bare α-Al2O3(0001), ordered monolayer of the carboxylic acid C12H22O2 (R-COOH → RCOO* + H*, R = undec-10-enyl, H* on a surface anion), 2.56 molecules per nm², 1 per cell by optB88-vdW on rev-vdW-DF2 geometries (remark: this kind of calculation missed its lab check; such changes were mostly too negative) → WF shift vs. uncoated substrate (flat-band vacuum-level step) -1.07 eV
unmodified HfO2(-111) in the monoclinic phase, ordered monolayer of the thiol C11H24S (R-SH → RS* + H*, R = undecyl, H* on a surface anion), 2.29 molecules/nm², 1 per cell by optB88-vdW on rev-vdW-DF2 geometries (remark: this kind of calculation missed its lab check; such changes were mostly too negative) → WF shift vs. uncoated substrate (flat-band vacuum-level step) -0.80 eV
pristine Cu(111), ordered monolayer of the alcohol C4H10O (R-OH → RO* + ½ H2, R = butyl), 5.21 molecules/nm², 2 per cell by optB88-vdW on rev-vdW-DF2 geometries (remark: this kind of calculation missed its lab check; such changes were mostly too negative; noisy by about 0.05 eV) → work function change upon coating -1.52 eV